DFT results

formula	space group	case	theory	remark	result
strontium palladium zinc oxide Sr₂PdZnO₄	P4/mmm	-	SevenNet-0 (machine-learned potential)	-	E_form -1.7 eV/atom
AuCuO₄Cl₂	-	ultrathin sheet	PBEsol	-	electron band mass 1.58 m_e
W-Mo compound W₂Mo	Fmmm	-	rev-vdW-DF2	-	N(E) within ~0.2 eV of EF 0.501 states/eV per atom; mean Fermi speed 7.826 10⁵ m/s
hafnium niobium titanium oxide HfNbTi₂O₈	Cmm2	-	HSE06	-	magnetic moment per atom 0.1 μ_B/atom
ReSTe	-	ultrathin sheet	r2SCAN	-	N(E) within ~0.2 eV of EF 0.855 states/eV per atom
BiSbTe₃	-	ultrathin sheet	SevenNet-0 (machine-learned potential)	without LO-TO splitting	highest Γ-point phonon frequency 157 cm^-1
WMoS4	Pmma	-	rev-vdW-DF2	-	V/N 18 Å3/atom
lanthanum gadolinium boride LaGdB₁₂	Fm3̄m	[110] axis strained uniaxially by +2%	PBEsol	-	V/N 10 Å3/atom
BaSr2O3	P-3m1	P3m1 order with 33% unlike pairs	PBE	doubtful: it includes the strain energy of another functional's geometry	relative energy taking the P3̄m1 atomic ordering with 33% unlike-species pairs as zero -0.105 meV atom⁻¹
KLiTaNbO6	R3	-	mBJ	-	electron band mass 1.76 m_e
Sn₃Ge₃N₈	R3	-	revPBE+D3(BJ)	-	E_form 0.1 eV/atom
NaAlNBr	R3m	-	HSE06	-	computed bandgap energy 0.3 eV
antimony telluride	-	ultrathin sheet, under an in-plane biaxial strain of +1.5%	r2SCAN	-	computed bandgap energy 0.8 eV
chromium iron oxide CrFe₃O₆	R3	under biaxial strain of +2% in the (0001) plane	PET-OMat-S (machine-learned potential)	-	ΔE vs. the undeformed cell 9.209 meV atom⁻¹; direction-averaged in-plane stress σip (positive for tension) 6.919 GPa
GeSiO4	C2221	-	MACE-MPA-0 (machine-learned potential)	without LO-TO splitting	highest Γ-point phonon frequency 1064 cm^-1
lithium zinc nitride	P4/nmm	-	PBE	-	total-energy difference E − E(ordered F4̄3m) 86.51 meV atom⁻¹